Calculated properties

Formula  Symmetry  measured  Functional  Formation energy from the elements [eV/atom]
Rb2NaSnF6  Fm-3m  -  DFT-r2SCAN  -2.81
hexagonal KLiWO4  No. 173  -  r2SCAN+rVV10  -2.39
orthorhombic Sc2SnF8  No. 36  -  r2SCAN+rVV10  -3.75
CsInI4  F222  -  DFT-PBE  -0.89
orthorhombic KMnO4  No. 62  formation enthalpy -837 kJ/mol (298 K)  DFT-r2SCAN  -1.56
ThCo3Ni2  P6/mmm  -  r2SCAN+rVV10  -0.19
hexagonal Zr5AgSb3  No. 193  -  DFT-r2SCAN  -0.71
UNb3B6  R3m  -  DFT-PBE  -0.69
triclinic Tm4Y2S9  No. 2  -  DFT-r2SCAN  -2.38
Li2CoAlS4  P2/c  -  DFT-r2SCAN  -1.13
cubic Rb2KInF6  No. 225  -  PBE0  -2.85
orthorhombic PdI2Br2  No. 55  -  rev-vdW-DF2  -0.19
spinel LiCr2O4  -  -  r2SCAN+U  -2.25
cubic LiAg2AlF6  No. 225  -  DFT-r2SCAN  -2.68
RbRuOF4  P21/m  -  r2SCAN+rVV10  -2.24
CsMnVO4  R-3m  -  r2SCAN+U  -2.34